Simulation summary

Within PBEsol on rescaled r2SCAN geometries, interstitial C in Ti [P63/mmc] (most stable site, C next to 6 Ti, C taken from CH4 with release of H2) (remark: the same calculation in r2SCAN missed its lab check on heats of solution) is found to have a solution energy without ZPE correction of -0.35 eV and a solution energy with zero-point vibrational energy (ZPVE) evaluated at the r2SCAN level of -0.89 eV. Within r2SCAN ΔSCF on r2SCAN+rVV10 geometries, an N atom (in H3N2; bonded to 2 H and N, and to Ru of the surface) of the adsorbed product of the step N2H4 → NHNH2* + H* (N2H4 dissociates at a bond to H) on clean Ru(0001) (adsorbed at an areal density of 0.99/nm²) (remark: the product may have lower forms) is found to have a N 1s binding energy (referenced to the Fermi level, calibrated to one measured line) of 400.46 eV. the gas-phase reaction Si(CH2Ph)Cl3 → SiCl3 + CH2Ph was studied in a collision-limit estimate on ωB97M-V//PBE0-D3(BJ) (remark: not checked against measurements), where its log10 k∞ (s⁻¹), upper bound, 200 °C equals -18.3, its log10 k∞ (s⁻¹), upper bound, 300 °C equals -11.6 and its log10 k∞ (s⁻¹), upper bound, 400 °C equals -6.8. interfacial H in the Mo(110)/Si3N4(0001) coincidence interface (beta polymorph of Si3N4) (1 solute per 1.05 nm², 15:2 surface unit cell match, twist angle 19.5°, Si3N4 strain 3.6% and 1.5%) was studied in RPBE (remark: the same calculation in r2SCAN missed its lab check; an idealized interface, with no sites tried inside the Si3N4; the fracture surfaces are metastable; includes a transfer of charge that parted faces wouldn't have), where its free-surface minus interface segregation energy per solute atom (Rice-Wang, negative = embrittling), with the solute on the Si3N4 fracture surface equals -1.19 eV. a 5-layer stack of BN in Ab Bc Ca Bc Cb stacking (bottom-up stacking notation, uppercase anions) was studied in r2SCAN+rVV10 (remark: not checked against measurements), where its computed VBM–CBM gap equals 4.8 eV. A Zn atom (with a share of the trapped electrons; neighbours O at 1.96, 2.01 and 2.21 Å; nearest metal Ga at 2.38 Å; 1.82 Å from the defect) at an O vacancy holding one H (charge -1; as H on metal; the missing O was bonded to 2 Ga and 2 Zn; nearest metals Ga at 1.3 Å, Zn at 1.8 Å, Zn at 2.1 Å, Zn at 3.2 Å and Zn at 3.4 Å) in amorphous Ga-Zn oxide (Ga:Zn = 1:1) was studied in LAK ΔSCF on r2SCAN geometries (remark: not checked against measurements; a learned potential made the glass; metals trap two of the electrons, and in HSE06 such forms are almost never as stable as charge +1; without the cell's charged background, about 0.2 eV higher per unit of positive charge), where its Zn 2p core-level binding energy shift relative to the Zn average in the defect-free film equals -0.55 eV. Within DFT (PBEsol), anatase TiO2 ((112) film at +3% biaxial strain, space group C2/c, the ideal anatase cell's axes a ≤ b) (remark: not checked against measurements) is found to have a lattice parameter a of 3.784 Å, a unit cell parameter b of 3.784 Å, a cell parameter along the c axis of 9.732 Å, a V/f.u. of 34.75 Å3 and a maximum absolute deviation of the lattice angles α, β, γ from 90° of 3.0 deg. an extra In atom in hydrogenated amorphous silicon, with 10% H (charge +3, Fermi level at mid-gap, mean over cells' lowest sites) was studied in HSE06 on r2SCAN geometries (remark: not checked against measurements; a learned potential made the glass; charge or spin leaves the guest in some cells), where its solution energy relative to a free In atom equals -0.43 eV. Within rev-vdW-DF2 on r2SCAN+rVV10 geometries, one Ca atom on free-standing monolayer 1H-MoS2 with a 21.8° tilt boundary of pentagons and heptagons, with S-S bonds (remark: the same calculation in r2SCAN+rVV10 missed its lab check) is found to have an Eb at the lowest-energy site, relative to the free atom (positive = bound) of 3.84 eV, an energy of the transition state for crossing the sheet, with the free atom as zero of -1.08 eV, an energy of the lowest-energy site referenced to the adatom on the pristine sheet of -2.49 eV and a saddle-point energy for permeation through the sheet, relative to an adatom on the pristine sheet of 0.27 eV. Within r2SCAN + transition-state theory with a kT/h prefactor, host-network oxygen near the interface of a-InGa3Zn2O8 covered by a-Al2O3 (1.2 Å into the amorphous Al2O3 from interface 2, total charge +1, reaction: O-H → H on another O, sought towards the channel's middle) (remark: one path at one site in one model; not checked against measurements) is found to have a log₁₀ of the forward reaction rate (s⁻¹) including zero-point energy at 125 °C of 3.5 and a log₁₀ of the forward reaction rate (s⁻¹) including zero-point energy at 400 °C of 7.6. Ga-doped wurtzite Al0.75Sc0.25N with Ga on 8.33% of cation sites (film orientation (0001), biaxial strain +3%, one Al32Sc12Ga4N48 SQS, switching path: uniform, via layered hexagonal) was studied in DFT (PBEsol) (remark: not checked against measurements), where its ΔEsw (switching barrier) equals 94.1 meV per formula unit and its energy offset of the reversed-polarization state from the starting state, without dopant migration equals 3.7 meV per formula unit. The reaction Si2H6(g) + H* → SiH3* + SiH4(g) (exchange with a surface group; the molecule's Si atom gives one of its own H atoms to the leaving group, and takes the surface's) at a surface Si atom on H-covered Si(001)-(2×1) whose reaction site has one Ge atom directly underneath (surface supercell of 2.36 nm²) was studied in ωB97M-V//r2SCAN+rVV10 (remark: not checked against measurements), where its activation barrier relative to the adsorbed state equals 1.91 eV, its transition-state energy relative to the separated reactants equals 1.41 eV, its backward barrier from the adsorbed products equals 1.94 eV and its Ea,overall incl. desorption (largest energy increase from any state to a later one) equals 1.91 eV. Ga2O3 [C2/m] (β-gallia-type structure, axes b < c < a, β = 104°, in shear on (100) along [00-1], other stresses relaxed) was studied in DFT (r2SCAN), where its true shear stress at a shear strain of 21% equals 15.5 GPa and its true shear stress at a shear strain of 21.9% equals 15.2 GPa. Within r2SCAN+rVV10, an isolated slab with 6 metal-atom layers built from bulk ferroelectric Pca21 Hf0.5Zr0.5O2 in the (100) orientation (both faces modified, each with 2 × (2 F replacing one O) per 26 Å² cell, Hf and Zr occupying alternate planes, polar along c) (remark: not checked against measurements) is found to have a surface stress along the 5.04 Å cell edge (tensile positive) of 0.36 N/m, a diagonal component of the surface stress tensor perpendicular to the 5.04 Å lattice vector (tension taken as positive) of -0.56 N/m and a magnitude of the shear component of the surface stress along the 5.04 Å axis of 0.76 N/m. Within unimolecular rate theory on r2SCAN-D4//PBE0-D3(BJ), gaseous BH2F (10 Pa in 100 Pa of N2) (remark: the same calculation in ωB97M-V missed its lab check on main-group rates) is found to have a decadic logarithm of the overall unimolecular decomposition rate by single-step reactions, in s⁻¹, at 100 °C of -42.0, a decadic logarithm of the overall unimolecular decomposition rate by single-step reactions, in s⁻¹, at 200 °C of -30.8, a decadic logarithm of the overall unimolecular decomposition rate by single-step reactions, in s⁻¹, at 300 °C of -23.4 and a decadic logarithm of the overall unimolecular decomposition rate by single-step reactions, in s⁻¹, at 400 °C of -18.3. erbium-doped tetragonal Hf0.5Zr0.5O2 (space group P42/nmc) with Er on 12.5% of its cation sites and compensating vacancies on 3.12% of its O sites (zero stress, one Hf14Zr14Er4O62 special quasirandom structure (SQS)) was studied in hybrid DFT (HSE06) (remark: the same calculation in r2SCAN+rVV10 missed its lab check; the tetragonal cell is distorted, and is tetragonal only on average), where its tr(ε^S)/3 (static, relative) equals 31.6, its smallest principal static relative permittivity, strain-clamped equals 24.7, its intermediate principal clamped static permittivity ε^S equals 34.1 and its maximum principal static dielectric constant, strain-clamped equals 36.1. the transition state of the gas-phase reaction Ru(tmm)(CO)2 + HOSiH2OSiH2OH → RuH(OSiH2OSiH2OH)(tmm)(CO)2 (singlet path; second reactant: a molecular model of a pair of neighbouring silanols; surface modeled: silica; tmm: trimethylenemethane) was studied in ωB97X-D3(BJ), where its distance between the H and O atoms of the bond being broken equals 1.59 Å, its Mayer bond order (MBO) of the H–O bond being broken equals 0.15, its interatomic distance R(Ru-H) of the incipient bond equals 1.60 Å, its Mayer bond order of the forming Ru-H bond equals 0.57, its interatomic distance R(Ru-O) of the incipient bond equals 2.15 Å and its Mayer bond order of the forming Ru-O bond equals 0.46. Within HSE06 on r2SCAN geometries, the P6₃mc phase of GaN with 2.08% of its gallium atoms replaced by beryllium (9.2×10²⁰ cm⁻³) (non-SOC calculation, ordered array of neutral impurities, host at its undoped r2SCAN lattice constants) (remark: not checked against measurements) is found to have an EV − EF (undoped host with the same number of holes in jellium) of 0.148 eV. gaseous Sc(NH2) (name: amidoscandium) was studied in ωB97X-D3(BJ), where its Hirshfeld charge on Sc equals 0.22 e and its stockholder (Hirshfeld) charge on the amido ligand equals -0.22 e. An O atom (bonded to 2 Si at 1.63 Å with an angle of 135°; 2.9 Å into the amorphous SiO2 from the Si/SiO2 interface at the channel's upper face) in a stack of ZrO2/SiO2 bilayer on (001) silicon was studied in PBEsol ΔSCF on HSE06 geometries (remark: atoms' shifts narrowly missed their lab check; one small model of the interface), where its O 1s core-level shift (CLS) from the average BE inside the amorphous SiO2 covering the channel's upper face equals 0.03 eV, its initial-state term of the O 1s XPS chemical shift, measured from the mean peak position within the amorphous SiO2 layer on the upper channel surface equals -0.03 eV and its core-hole screening component of the oxygen 1s XPS shift from the mean peak position inside the amorphous SiO2 covering the channel's top face equals 0.06 eV. Within DFT-LDA, rutile TiO2 with 2 Al for Ti and 1 O vacancy in 16 formula units (lowest arrangement found, (101) film at 0% biaxial strain, space group Fmm2, the ideal rutile cell's axes) (remark: not checked against measurements; functionals give different space groups; for one orientation of the dopants; undoped rutile TiO2 comes out much too soft; includes local shifts around the defects) is found to have a mean polar displacement Δ_Ti along a of 0.034 Å, a polar displacement parallel to b averaged over titanium sites of 0.034 Å and a mean Ti polar displacement along the c axis of 0.000 Å. Cl substituting for Al at the Σ3 (111)[1-10] symmetric tilt grain boundary in CsCl-type NiAl (one solute atom per 0.57 nm²) was studied in RPBE (remark: not checked against measurements), where its E_seg at the most stable segregation site, relative to a substitutional site in bulk NiAl (negative if bound) equals -0.87 eV. The etch step *Rh + *Cl → RhCl(g) (the Rh is an adatom, and takes Cl from the terrace) on Rh(111) at a terrace loading of 1.0 Cl/nm² (cell area 0.99 nm²) was studied in r2SCAN+rVV10 (remark: its electronic state is in doubt; r2SCAN+rVV10's magnetism here may be an artefact), where its Bader charge on the reacting Cl atom in the transition state equals -0.48 e. Within ωB97M-V//ωB97X-D3(BJ), gaseous BMe2Br (name: bromodimethylborane) is found to have a vertical IE of 10.19 eV and an adiabatic ionisation potential (AIP) of 10.03 eV.